Calculated properties

Li2NdAgBi [P4/nmm], compare: mixture by RPBE against the same mixture -> energy above the competing-phase mixture (RPBE) 7 meV atom⁻¹
NiGeO₃ [P2₁/c, No. 14], compare: mixture by RPBE against the same mixture relaxed again -> energy above the competing-phase mixture (RPBE) -2 meV atom⁻¹